{"formula": "Ca2SiS4", "sg": "Pnma", "case": "(010) surface", "xc": "r2SCAN", "specific surface energy [J/m2]": 0.66}
{"formula": "LiTb4Ni", "sg": "P4/mcc", "xc": "r2SCAN", "remark": "4f moments left out; the magnetic order is undecided", "maximum local moment m_max [μB]": 0.09, "μ0M [T]": 0.07, "modulus of the electron spin polarization P(EF) [%]": 4, "E(lowest non-FM order) − E(FM) [meV per magnetic atom]": 3}
{"formula": "HgZnBeTe3", "sg": "Pmn21", "case": "(010) surface", "xc": "r²SCAN+rVV10", "VBM depth below vacuum [eV]": 5.08}
{"formula": "CaRu2B2", "sg": "Fddd", "case": "(101) face", "xc": "r2SCAN", "specific surface energy [J/m2]": 1.54}
{"formula": "Zr3Si2As4", "sg": "Pmm2", "xc": "r2SCAN", "calculated density [g cm⁻³]": 6.32, "decomposition energy (negative if stable) [meV per atom]": 36, "atomization energy per atom [eV per atom]": 5.09, "total density of states (TDOS) at EF [per eV per atom]": 0.29}
{"formula": "La7Ni8InO16(O2)8", "sg": "P1", "xc": "r²SCAN+U", "maximum local moment m_max [μB]": 1.03, "E(lowest non-FM order) − E(FM) [meV per magnetic atom]": -3}
{"formula": "Sc6N5F", "sg": "C2/m", "xc": "r2SCAN", "total magnetic moment per atom [Bohr magnetons per atom]": 0.00}
{"formula": "yttrium oxytelluride", "sg": "I4/mmm", "xc": "r²SCAN+rVV10", "calculated density [g cm⁻³]": 5.90, "decomposition energy (negative if stable) [meV per atom]": -123, "atomization energy per atom [eV per atom]": 6.66}
{"formula": "mercury difluoride", "sg": "Fm-3m", "xc": "r²SCAN+rVV10", "total magnetic moment per atom [Bohr magnetons per atom]": 0.00}
{"formula": "Cs2PtTe2", "sg": "Immm", "xc": "r²SCAN+rVV10", "heat of formation [eV per atom]": -0.98}
{"formula": "SrCa2GeS4", "sg": "P3m1", "xc": "r2SCAN", "volume per atom [A^3/atom]": 24.3}
{"formula": "BaSr2Ti2O7", "sg": "I4/mmm", "xc": "HSE06", "heat of formation [eV per atom]": -3.19}